Simulation summary

HgBeS₂ [Pmc2₁, #26] / r2SCAN / me*: 0.21 m₀
Sb₆WO₁₂ [R3̄, #148] / r2SCAN+D3(BJ) (remark: doubtful) / me*: 1.24 m₀
ScTaN2O [Ima2] / optB86b-vdW / me*: 0.47 m₀
Sn₂ZrS₃Se₃ [P3m1, #156] / vdW-DF (remark: doubtful: the gap is so narrow that the bands may be inverted) / me*: 0.50 m₀
Pb₂HfGeO₈ [Cmmm, #65] / r2SCAN+rVV10 / me*: 0.21 m₀
LiGaS2 [P-4m2] / rSCAN / me*: 0.26 m₀
K2YO6Cl [Fm-3m] / r2SCAN+D3(BJ)-ATM / me*: 0.61 m₀
RbCsAgAu3P2 [Cm] / TM (remark: doubtful) / me*: 0.31 m₀
Mg₄HgS₅ [I4̄m2, #119] / PBEsol / me*: 0.25 m₀
InGa3Al4P8 [R3m] / LDA / me*: 0.35 m₀
ZnCdMg₂Te₄ [P4̄2m, #111] / r2SCAN / me*: 0.16 m₀
Zn2HfO4 [Imma] / PBEsol / me*: 0.30 m₀
Bi₄SSeTe₄ [Cm, #8] / r2SCAN+D3(BJ) / me*: 0.18 m₀
Li₂Cs₃Br₅ [Imm2, #44] / r2SCAN / me*: 0.34 m₀
Sr2Ca2IBr7 [Cm] / HLE17 (remark: doubtful) / me*: 1.43 m₀
SnZn₂SiSb₄ [I4̄, #82] / PBEsol (remark: doubtful: the gap is so narrow that the bands may be inverted) / me*: 0.02 m₀